Crystal & Symmetry & Case & Method & Result \\
\hline
rhombohedral Sr2PtAl & R3m, no. 160 & (11-20)-oriented surface, 6.5 Å thick film & MS-B86bl & workfunction 2.7 eV \\
TiNb2Ge6 & C222 & neutral Nb vacancy, 36-atom cell, from the pure elements & PET-OMAD-S (machine-learned potential) & energy of formation 3.1 eV \\